Experiment gives HgS (α (cinnabar, hexagonal), P3121) a band gap of 2.0 eV. HgS (space group P63mc) (started as P63mc (form 2)) was studied in HSE06 hybrid DFT, where its calculated minimum direct energy gap equals 0.415 eV.

Within HSE06@PBE, a 2D form of Bi$_{4}$GeSnTe$_{8}$ (in-plane strain: +1.2%, biaxial) is found to have a calculated minimum direct energy gap of 1.231 eV.